{"compound": "MgMnO2", "space_group": "C2/m", "system": "neutral Mn vacancy (V_Mn), 32-site supercell", "method": "r²SCAN", "average displacement of first-nearest-neighbor atoms away from the defect site [Å]": 0.132, "displacement d_max of the most displaced host atom [Å]": 0.267}
{"compound": "Nb5Se4", "space_group": "I4/m", "system": "neutral Nb on the Se site (Nb_Se), 27-site supercell", "method": "PBEsol", "average displacement of first-nearest-neighbor atoms away from the defect site [Å]": -0.015, "displacement d_max of the most displaced host atom [Å]": 0.172}
{"compound": "2H-TaS2", "system": "neutral Ta vacancy (V_Ta), 24-site supercell", "method": "PBE+D3(BJ)", "average displacement of first-nearest-neighbor atoms away from the defect site [Å]": 0.048, "displacement d_max of the most displaced host atom [Å]": 0.068}
{"compound": "perovskite BaZrS3", "system": "neutral Ba vacancy (V_Ba), 40-site supercell", "method": "r²SCAN", "average displacement of first-nearest-neighbor atoms away from the defect site [Å]": 0.056, "displacement d_max of the most displaced host atom [Å]": 0.113}
{"compound": "Ga4Se3S", "space_group": "R3m", "system": "neutral Ga-on-Se antisite (site 2 of 3), 32-atom cell", "method": "PBE+D3(BJ)", "average displacement of first-nearest-neighbor atoms away from the defect site [Å]": 0.028, "displacement d_max of the most displaced host atom [Å]": 0.108}
{"compound": "ordered Cd0.5Zn0.5Te", "space_group": "R3m", "system": "neutral Cd vacancy (V_Cd), 28-site supercell", "method": "PBE", "average displacement of first-nearest-neighbor atoms away from the defect site [Å]": -0.285, "displacement d_max of the most displaced host atom [Å]": 0.340}
{"compound": "Li2Be2GeS", "space_group": "P4mm", "system": "neutral Be on the Ge site (Be_Ge), 24-site supercell", "method": "PBE", "average displacement of first-nearest-neighbor atoms away from the defect site [Å]": -0.080, "displacement d_max of the most displaced host atom [Å]": 0.097}
{"compound": "In2NAs", "space_group": "R3m", "system": "neutral In vacancy (V_In) (3-fold site), -2% biaxial epitaxial strain on (0001) (ordered-phase indexing), 28-atom simulation cell", "method": "PBE", "average displacement of first-nearest-neighbor atoms away from the defect site [Å]": 0.422, "displacement d_max of the most displaced host atom [Å]": 0.427}
{"compound": "W4S7Se", "space_group": "P3m1", "system": "neutral S vacancy (site 1 of 7), 48-atom cell", "method": "PBE+D3(BJ)", "average displacement of first-nearest-neighbor atoms away from the defect site [Å]": -0.044, "displacement d_max of the most displaced host atom [Å]": 0.049}
{"compound": "chalcopyrite ZnGeAs2", "system": "neutral Zn vacancy (V_Zn), 32-site supercell", "method": "PBE", "average displacement of first-nearest-neighbor atoms away from the defect site [Å]": -0.245, "displacement d_max of the most displaced host atom [Å]": 0.256}
{"compound": "HfZrSe2Te2", "space_group": "P2/m", "system": "neutral Hf vacancy, 24-atom cell", "method": "PBE+D3(BJ)", "average displacement of first-nearest-neighbor atoms away from the defect site [Å]": 0.042, "displacement d_max of the most displaced host atom [Å]": 0.351}
{"compound": "ordered Sc0.75Al0.25N", "space_group": "C2/m", "system": "neutral N vacancy (V_N) (next to 1 Al and 5 Sc), 32-site supercell", "method": "PBEsol", "average displacement of first-nearest-neighbor atoms away from the defect site [Å]": 0.075, "displacement d_max of the most displaced host atom [Å]": 0.106}
{"compound": "PbGe3O8", "space_group": "Immm", "system": "neutral Ge vacancy (V_Ge) (site 2 of 2), 24-site supercell", "method": "PBEsol", "average displacement of first-nearest-neighbor atoms away from the defect site [Å]": 0.096, "displacement d_max of the most displaced host atom [Å]": 0.466}
{"compound": "InGaPAs", "space_group": "P3m1", "system": "neutral As on the In site (As_In), 36-site supercell", "method": "PBE", "average displacement of first-nearest-neighbor atoms away from the defect site [Å]": -0.023, "displacement d_max of the most displaced host atom [Å]": 0.071}
{"compound": "Ti4HgPbC2", "space_group": "P-6m2", "system": "neutral Ti vacancy (site 2 of 2), 32-atom cell", "method": "PBEsol", "average displacement of first-nearest-neighbor atoms away from the defect site [Å]": 0.094, "displacement d_max of the most displaced host atom [Å]": 0.098}
{"compound": "chalcopyrite CdGeAs2", "system": "neutral Cd vacancy (V_Cd), 32-site supercell", "method": "r²SCAN", "average displacement of first-nearest-neighbor atoms away from the defect site [Å]": -0.280, "displacement d_max of the most displaced host atom [Å]": 0.304}